First-principles data

tetragonal O3PbTi, at the r2SCAN geometry by DD-RSH-CAM with spin-orbit coupling → calculated band gap 3.75 eV
A15 SnV3 by RPBE → calculated band gap 0.00 eV [measured: band gap 0 eV (A15, a metal, no gap)]